Simulation summary

| Formula | Space group | Case | Theory | Remark | Result |
|---|---|---|---|---|---|
| amorphous oxide with a metal composition of In:Ga:Zn = 3:1:1 | - | H atom (of a hydroxyl; nearest O at 0.984 and 1.72 Å; its O has In at 2.12 Å (which has 6 O), In at 2.28 Å (5 O)) at interstitial H (charge -1; as a hydroxyl; nearest metals Ga at 2.4 Å, In at 2.5 Å, In at 2.6 Å, Ga at 2.9 Å and In at 3.1 Å) | LAK on r²SCAN geometries | such values missed their lab check, which had only other elements; a learned potential made the glass; it may ionize in a larger cell; metals trap two of the electrons, and in HSE06 such forms are almost never as stable as charge +1; includes a lasting rearrangement of the glass | ²H quadrupole coupling constant C_Q 0.229 MHz; electric field gradient asymmetry parameter 0.11 |
| monoclinic ZrO2 | P21/c | C on O's site next to Cl on O's site, charge -2, spin 1/2, on the O site with 4 Zr at a mean 2.21 Å and the O site with 3 Zr at a mean 2.09 Å, about C1 symmetry, nucleus: Zr with 7 O at 2.06 to 2.28 Å, 3.11 Å from the atom with the most spin | HSE06 | hardly checked against measurements for such a metal; the orbital term is left out, and may be large; the isotropic part lacks core polarization | b(⁹¹Zr) (axial hf coupling, A∥ = a + 2b) -7.14 MHz |
| wurtzite GaN | P63mc | Cr on Ga's site, neutral, 3 unpaired electrons, averaged over directions | PBEsol (partly with r²SCAN force constants) + T-matrix and Boltzmann transport | the same calculation in r2SCAN missed its lab check; leaves out scattering by the defect's spin or reorientation; from a small supercell, whose images affect the defect strongly; the force constants are rough; sensitive to a small gap between the defect's levels | lattice thermal conductivity at 300 K for a defect concentration of 1 × 10¹⁷ cm⁻³ 224 W/(m·K); kL (300 K, defect conc. 1e18 cm⁻³) 219 W/(m·K); 300 K lattice thermal conductivity at a defect density of 1E19 cm-3 186 W/(m·K); phonon thermal conductivity at 300 K and a defect density of 1 × 10²⁰ cm⁻³ 102 W/(m·K); kL (300 K, defect conc. 1e21 cm⁻³) 30.8 W/(m·K) |
| fluorinated wurtzite ZnO(10-10), with 11.9 F per nm² | - | reacted hexafluoroacetylacetone (enol) (split into C5HF6O2 (on Zn) and H (on O)), coverage 0.75 per nm² | r²SCAN on r²SCAN+rVV10 geometries | the surface is metastable, as it has a lower form; other products may be lower | change in the vacuum energy level from the adsorbate-free to the adsorbate-covered surface -0.34 eV |